DFT results

double perovskite ScCa$_{2}$SbO$_{6}$ by DFT (r2SCAN) -> ΔH$_{f}$ -2.97 eV atom⁻¹
paraguanajuatite (Bi$_{2}$Se$_{3}$) by optB86b-vdW -> ΔH$_{f}$ -0.39 eV atom⁻¹ [experimental value: formation enthalpy = -33.45 kcal/mol (298 K, thermochemical measurement)]
CsGdMgTe3 [Cmcm] by DFT (r2SCAN) -> ΔH$_{f}$ -1.47 eV atom⁻¹
TiGeO$_{4}$ [Cmmm] by DFT (r2SCAN) -> ΔH$_{f}$ -2.56 eV atom⁻¹
Ga$_{7}$Sr$_{2}$Li [C222] by DFT (r2SCAN) -> ΔH$_{f}$ -0.50 eV atom⁻¹
SnCd$_{2}$O$_{4}$ [Pbam] by DFT (r2SCAN) -> ΔH$_{f}$ -1.55 eV atom⁻¹
alpha-Al2O3 [R-3c] by r²SCAN+rVV10 -> ΔH$_{f}$ -3.37 eV atom⁻¹ [experimental value: formation enthalpy = -1675.7 kJ/mol (rhombohedral, 298 K)]
ZnO [F$\bar{4}$3m] by HSE06+D3 -> ΔH$_{f}$ -1.53 eV atom⁻¹ [experimental value: ZnO (zincite, P63mc): formation enthalpy = -348.3 kJ/mol (298 K)]
Pd$_{2}$Ni$_{3}$ [R$\bar{3}$m] by DFT (r2SCAN) -> ΔH$_{f}$ 0.07 eV atom⁻¹
Zn$_{7}$Mg$_{8}$GeSi$_{16}$As$_{32}$ [I$\bar{4}$] by r²SCANh -> ΔH$_{f}$ -0.32 eV atom⁻¹
Sm-Cu-Al compound SmCuAl₃ [I4mm, tetragonal] by DFT (r2SCAN) -> ΔH$_{f}$ -0.52 eV atom⁻¹
NbV3O8 [Cmmm] by r²SCAN+U -> ΔH$_{f}$ -2.63 eV atom⁻¹